formula & case & theory & shortest bond from adsorbate Al to surface Cu [Å] & shortest bond from adsorbate Al to surface Al [Å] & shortest bond from adsorbate N to surface Al [Å] & longest Al-N bond length within the adsorbate [Å] & longest C-N bond length within the adsorbate [Å] & Al-C bond length within the adsorbate [Å] \\
\hline
Al(Me-amd)I adsorbed on Al/Cu-terminated θ-CuAl2(101) & Me-amd: N,N'-dimethylacetamidinate & rev-vdW-DF2 & 2.33 & 2.90 & 2.08 & 2.06 & 1.48 & 2.45 \\